Calculated properties

HgCd2Se3 in P3m1 by LDA → bulk modulus 56 GPa
Hg2AgAu in Pmm2 by MACE-MPA-0 (machine-learned potential) → bulk modulus 71 GPa
Tl4C3 in R-3m by PET-MAD-S 1.6 (machine-learned potential) → bulk modulus 69 GPa
RuAl3Sc4 in Im-3m by r2SCAN → bulk modulus 100 GPa
AlYN2 in P4/mmm by PBE → bulk modulus 173 GPa
ordered Sc0.125Ga0.125Al0.75N in C2/m by MACE-MPA-0 (machine-learned potential) → bulk modulus 229 GPa
wurtzite cadmium sulfide in P63mc by PBE → bulk modulus 54 GPa; vs lab value: bulk modulus = 61.5 GPa
Cr2CaPAs in I4mm by MACE-MPA-0 (machine-learned potential) (remark: doubtful: it relaxed to a cell whose proportions differ from the given one's by over 8%) → bulk modulus 60 GPa
Ti2NbVSi8 in C222 by PET-MAD-S 1.6 (machine-learned potential) → bulk modulus 148 GPa
In3GaAs2Sb2 in P-4m2 by PBE → bulk modulus 44 GPa
ordered CsTa0.5Nb0.5O3 in P4/mmm by PBEsol → bulk modulus 187 GPa
Ti4CN3 in Pm-3m by PBE → bulk modulus 272 GPa
BiNb2PS4 in P-3m1 by PET-OMAD-S (machine-learned potential) → bulk modulus 88 GPa
Nb2TiN3 in I4/mmm by PBE → bulk modulus 299 GPa
Tl3SbTe3 in R3m by PET-MAD-S 1.6 (machine-learned potential) → bulk modulus 16 GPa
InGaPSb in P3m1, on the lattice of InGaAsSb by PBE → bulk modulus 37 GPa